- amorphous InGaZnO_x (In/Ga/Zn molar ratio 2/1/1), O atom (bonded to 3 In and 1 Zn; 3.45 Å from the defect) at an O vacancy (charge 0; the missing O was bonded to 3 In and 1 Zn; nearest metals Zn at 1.5 Å, In at 2.1 Å, In at 2.1 Å, In at 2.6 Å and In at 3.5 Å): LAK on r2SCAN geometries (remark: such values missed their lab check; a learned potential made the glass; it may ionize in a larger cell) ¹⁷O C_Q 2.21 MHz
- amorphous InGaZnO_x (In/Ga/Zn molar ratio 1/2/1), O atom (bonded to 1 In, 1 Ga and 2 Zn; to 1 In, 1 Ga and 1 Zn without the defect; 2.92 Å from the defect) at an O vacancy holding two H (charge +2; as one H on metal and a hydroxyl; the missing O was bonded to 2 Ga and 1 Zn; nearest metals Ga at 1.6 Å, Zn at 2.7 Å, Ga at 2.8 Å, Ga at 2.8 Å and Ga at 3.1 Å): LAK on r2SCAN geometries (remark: such values missed their lab check; a learned potential made the glass) ¹⁷O C_Q -2.58 MHz
- amorphous In-Ga-Zn oxide (In:Ga:Zn = 4:1:1), O atom (bonded to 2 In, 1 Ga and 1 Zn at 1.91 to 2.21 Å), defect-free, quenched sample 5: r2SCAN with semicore states (remark: such values missed their lab check; a learned potential made the glass) ¹⁷O C_Q -0.84 MHz
- a-InGaO (In:Ga = 3:1), O atom (bonded to 2 In and 1 Ga at 1.90 to 2.18 Å), non-defective cell, melt-quench realization 7: r2SCAN with semicore states (remark: such values missed their lab check; a learned potential made the glass) ¹⁷O C_Q 4.51 MHz
- a-InZnO (In:Zn = 1:1), O atom (bonded to 2 In and 2 Zn; 3.84 Å from the defect) at interstitial H (charge +1; as a hydroxyl; nearest metals In at 2.6 Å, Zn at 2.6 Å, In at 2.6 Å, In at 2.7 Å and In at 3.2 Å): DFT-r2SCAN (remark: such values missed their lab check; a learned potential made the glass) ¹⁷O C_Q 2.12 MHz, quadrupolar asymmetry parameter η_Q 0.58
- a-InZnO (In:Zn = 1:5), O atom (bonded to 3 In and 1 Zn; 3.03 Å from the defect) at an O vacancy holding one H (charge +1; as H on metal; the missing O was bonded to 2 In and 2 Zn; nearest metals Zn at 1.9 Å, In at 2.2 Å, In at 2.4 Å, Zn at 2.7 Å and Zn at 3.6 Å): HSE06 on r2SCAN geometries (remark: such values missed their lab check; a learned potential made the glass) ¹⁷O C_Q 2.54 MHz
- amorphous In-Ga-Zn oxide (In:Ga:Zn = 5:1:3), O atom (bonded to 2 In and 2 Zn; to 2 In and 1 Zn without the defect; 3.69 Å from the defect) at interstitial H (charge -1; as a hydroxyl; nearest metals Zn at 2.4 Å, Zn at 2.5 Å, In at 2.7 Å, In at 3.0 Å and Zn at 3.1 Å): LAK on r2SCAN geometries (remark: such values missed their lab check; a learned potential made the glass; it may ionize in a larger cell; metals trap two of the electrons, and in HSE06 such forms are almost never as stable as charge +1) ¹⁷O C_Q 1.59 MHz
- amorphous Ga2O3, O atom (bonded to 3 Ga; 2.62 Å from the defect) at an O vacancy holding one H (charge -1; as H on metal; the missing O was bonded to 3 Ga; nearest metals Ga at 1.5 Å, Ga at 1.7 Å, Ga at 2.0 Å, Ga at 3.1 Å and Ga at 3.3 Å): LAK on r2SCAN geometries (remark: such values missed their lab check; a learned potential made the glass; metals trap two of the electrons) ¹⁷O C_Q 6.11 MHz
- amorphous Ga-Zn oxide (Ga:Zn = 2:1), O atom (bonded to 3 Ga; 3.97 Å from the defect) at an O vacancy holding one H (charge +1; as H on metal; the missing O was bonded to 2 Ga and 1 Zn; nearest metals Ga at 1.9 Å, Zn at 2.0 Å, Ga at 2.5 Å, Ga at 2.5 Å and Zn at 3.5 Å): HSE06 on r2SCAN geometries (remark: such values missed their lab check; a learned potential made the glass; includes a lasting rearrangement of the glass) ¹⁷O C_Q 6.21 MHz
- amorphous InGaZnO_x (In/Ga/Zn molar ratio 2/1/2), O atom (bonded to 1 Ga and 2 Zn; 3.02 Å from the defect) at an O vacancy (charge 0; the missing O was bonded to 1 In and 3 Zn; nearest metals Zn at 1.5 Å, In at 1.9 Å, Zn at 2.3 Å, Zn at 2.5 Å and Zn at 3.7 Å): HSE06 on r2SCAN geometries (remark: such values missed their lab check; a learned potential made the glass) ¹⁷O C_Q 5.21 MHz
- amorphous In-Zn oxide (In:Zn = 5:1), O atom (bonded to 4 In; 2.95 Å from the defect) at an O vacancy holding one H (charge +1; as H on metal; the missing O was bonded to 2 In and 1 Zn; nearest metals Zn at 1.9 Å, In at 2.2 Å, In at 2.5 Å, Zn at 3.2 Å and In at 3.2 Å): HSE06 on r2SCAN geometries (remark: such values missed their lab check; a learned potential made the glass) ¹⁷O C_Q 3.59 MHz
- amorphous In-Ga-Zn oxide (In:Ga:Zn = 2:3:1), O atom (bonded to 1 In and 2 Ga at 1.86 to 2.24 Å), defect-free, quenched sample 3: LAK on r2SCAN geometries (remark: such values missed their lab check; a learned potential made the glass) ¹⁷O C_Q 4.65 MHz
- amorphous InGaZnO_x (In/Ga/Zn molar ratio 3/2/1), O atom (neighbours Zn at 2.09 Å (which has 3 O), In at 2.11 Å (5 O), In at 2.11 Å (5 O), In at 2.33 Å (6 O); 2.56 Å from the defect) at interstitial H (charge -1; as H on metal; nearest metals Zn at 1.6 Å, In at 1.9 Å, In at 2.8 Å, Ga at 3.1 Å and In at 3.4 Å): DFT-r2SCAN (remark: such values missed their lab check; a learned potential made the glass; usually not the lowest form at this charge; includes a lasting rearrangement of the glass; the sign means little, as η is near 1) ¹⁷O C_Q 1.70 MHz, quadrupolar asymmetry parameter η_Q 0.94
- amorphous In-Ga oxide (In:Ga = 1:5), O atom (bonded to 1 In and 2 Ga at 1.80 to 2.18 Å), defect-free, quenched sample 3: r2SCAN with semicore states (remark: such values missed their lab check; a learned potential made the glass) ¹⁷O C_Q 4.45 MHz
- amorphous Ga-Zn oxide (Ga:Zn = 1:1), O atom (bonded to 1 Ga and 2 Zn; 3.83 Å from the defect) at an O vacancy (charge 0; the missing O was bonded to 1 Ga and 2 Zn; nearest metals Ga at 1.4 Å, Zn at 1.5 Å, Zn at 1.8 Å, Ga at 3.3 Å and Ga at 3.4 Å): DFT-r2SCAN (remark: such values missed their lab check; a learned potential made the glass) ¹⁷O C_Q 4.21 MHz, quadrupolar asymmetry parameter η_Q 0.65
- a-GaZnO (Ga:Zn = 1:5), O atom (bonded to 1 Ga and 3 Zn at 1.86 to 2.16 Å), non-defective cell, melt-quench realization 6: LAK on r2SCAN geometries (remark: such values missed their lab check; a learned potential made the glass) ¹⁷O C_Q 2.52 MHz
- amorphous In-Ga-Zn oxide (In:Ga:Zn = 1:3:6), O atom (bonded to 4 Zn; 3.96 Å from the defect) at interstitial H (charge -1; as H on metal; nearest metals Zn at 1.7 Å, Ga at 1.9 Å, Zn at 2.1 Å, Ga at 2.4 Å and Zn at 2.9 Å): DFT-r2SCAN (remark: such values missed their lab check; a learned potential made the glass; usually not the lowest form at this charge) ¹⁷O C_Q 1.33 MHz, quadrupolar asymmetry parameter η_Q 0.34
- a-InGaO (In:Ga = 1:1), O atom (bonded to 3 Ga; 3.79 Å from the defect) at two interstitial H from a split H2 (charge 0; as one H on metal and a hydroxyl; the metals nearest to either H are In at 1.8 Å, Ga at 2.3 Å, In at 2.7 Å, In at 2.7 Å and In at 2.8 Å): LAK on r2SCAN geometries (remark: such values missed their lab check; a learned potential made the glass) ¹⁷O C_Q 5.71 MHz
- a-InGaO (In:Ga = 1:2), O atom (bonded to 2 In and 1 Ga; 2.77 Å from the defect) at an O vacancy holding one H (charge -1; as H on metal; the missing O was bonded to 2 Ga; nearest metals Ga at 1.4 Å, Ga at 1.7 Å, Ga at 2.6 Å, In at 2.9 Å and In at 3.5 Å): DFT-r2SCAN (remark: such values missed their lab check; a learned potential made the glass; metals trap two of the electrons, and in HSE06 such forms are almost never as stable as charge +1) ¹⁷O C_Q 5.10 MHz, quadrupolar asymmetry parameter η_Q 0.59
- a-InGaO (In:Ga = 2:1), O atom (bonded to 3 In and 1 Ga; 3.20 Å from the defect) at an O vacancy holding one H (charge +1; as H on metal; the missing O was bonded to 2 In and 1 Ga; nearest metals In at 1.9 Å, Ga at 2.0 Å, In at 2.5 Å, In at 3.4 Å and In at 3.4 Å): LAK on r2SCAN geometries (remark: such values missed their lab check; a learned potential made the glass) ¹⁷O C_Q 4.13 MHz
- amorphous InGaZnO_x (In/Ga/Zn molar ratio 10/1/1), O atom (bonded to 3 In; to 4 In without the defect; 3.29 Å from the defect) at an O vacancy (charge +2; the missing O was bonded to 2 In and 1 Zn; nearest metals In at 2.4 Å, Zn at 2.5 Å, In at 2.6 Å, In at 3.3 Å and In at 3.6 Å): LAK on r2SCAN geometries (remark: such values missed their lab check; a learned potential made the glass; the structure isn't a minimum in HSE06; includes a lasting rearrangement of the glass) ¹⁷O C_Q 5.07 MHz
- amorphous InGaZnO_x (In/Ga/Zn molar ratio 1/4/1), O atom (bonded to 1 In and 2 Ga; 2.99 Å from the defect) at an O vacancy (charge 0; the missing O was bonded to 3 Ga and 1 Zn; nearest metals Ga at 1.4 Å, Ga at 1.8 Å, Ga at 2.4 Å, Zn at 2.5 Å and Ga at 3.7 Å): LAK on r2SCAN geometries (remark: such values missed their lab check; a learned potential made the glass) ¹⁷O C_Q 5.02 MHz
- amorphous InGaZnO_x (In/Ga/Zn molar ratio 2/1/3), O atom (bonded to 3 In and 1 Zn; 3.96 Å from the defect) at interstitial H (charge +1; as a hydroxyl; nearest metals Zn at 2.4 Å, In at 2.5 Å, Zn at 2.7 Å, In at 2.7 Å and Ga at 3.0 Å): HSE06 on r2SCAN geometries (remark: such values missed their lab check; a learned potential made the glass; includes a lasting rearrangement of the glass; the sign means little, as η is near 1) ¹⁷O C_Q 2.66 MHz
- a-InGaZnO₄ (cooling rate 3 K/ps), O atom (bonded to 1 In, 2 Ga and 1 Zn; 2.64 Å from the defect) at an O vacancy with one H 3.4 Å away (charge -1; as H on metal; the missing O was bonded to 2 Ga and 2 Zn; the metals nearest to the vacant site are Zn at 1.3 Å, Zn at 1.6 Å, Ga at 2.3 Å, In at 2.8 Å and Ga at 3.2 Å): LAK on r2SCAN geometries (remark: such values missed their lab check; a learned potential made the glass; it may ionize in a larger cell; metals trap two of the electrons, and in HSE06 such forms are almost never as stable as charge +1) ¹⁷O C_Q 3.36 MHz